Simulation summary

Compound & Space group & Method & Result \\
\hline
Sm2ThS5 & Pnma & r2SCAN meta-GGA & average QTAIM charge of Sm 1.97 e; average QTAIM charge of Th 2.36 e; average QTAIM charge of S -1.26 e \\
CdHgCsF$_6$ & C2/m, No. 12 & r2SCAN meta-GGA & average QTAIM charge of Cs 0.95 e; average QTAIM charge of Hg 1.58 e; average QTAIM charge of Cd 1.52 e; average QTAIM charge of F -0.68 e \\
AgPd$_3$Fe$_2$ & P4/mmm, No. 123 & r2SCAN meta-GGA & average QTAIM charge of Fe 0.64 e; average QTAIM charge of Pd -0.45 e; average QTAIM charge of Ag 0.08 e \\
CuBa$_2$Cl$_6$ & P2$_1$/c, No. 14 & r2SCAN+U+rVV10 & average QTAIM charge of Ba 1.62 e; average QTAIM charge of Cu 1.01 e; average QTAIM charge of Cl -0.71 e \\
In$_3$AuY$_8$ & P6$_3$mc, No. 186 & r2SCAN meta-GGA & average QTAIM charge of Y 1.31 e; average QTAIM charge of Au -3.09 e; average QTAIM charge of In -2.47 e \\
ZnHfSc & I4mm, No. 107 & r2SCAN meta-GGA & average QTAIM charge of Sc 1.28 e; average QTAIM charge of Hf -0.07 e; average QTAIM charge of Zn -1.20 e \\
Mn$_3$Sr$_4$O$_{10}$ & I4/mmm, No. 139 & r2SCAN+U & average QTAIM charge of Sr 1.61 e; average QTAIM charge of Mn 2.01 e; average QTAIM charge of O -1.25 e \\
Sn$_7$Co$_8$La$_{21}$C$_{12}$ & Fm-3m, No. 225 & r2SCAN meta-GGA & average QTAIM charge of La 1.44 e; average QTAIM charge of Co 0.12 e; average QTAIM charge of Sn -1.98 e; average QTAIM charge of C -1.45 e \\
Cu$_3$GeSe$_4$ & I-42m, No. 121 & r2SCAN meta-GGA & average QTAIM charge of Cu 0.46 e; average QTAIM charge of Ge 0.94 e; average QTAIM charge of Se -0.58 e \\
AgCuYSi$_2$ & I-4m2, No. 119 & r2SCAN meta-GGA & average QTAIM charge of Y 1.72 e; average QTAIM charge of Cu -0.17 e; average QTAIM charge of Ag -0.55 e; average QTAIM charge of Si -0.50 e \\
La2FeCo & R3m & r2SCAN+rVV10 & average QTAIM charge of La 0.85 e; average QTAIM charge of Fe -0.62 e; average QTAIM charge of Co -1.08 e \\
TlNa$_2$K$_3$F$_9$ & P-3m1, No. 164 & r2SCAN meta-GGA & average QTAIM charge of K 0.91 e; average QTAIM charge of Na 0.89 e; average QTAIM charge of Tl 1.94 e; average QTAIM charge of F -0.72 e \\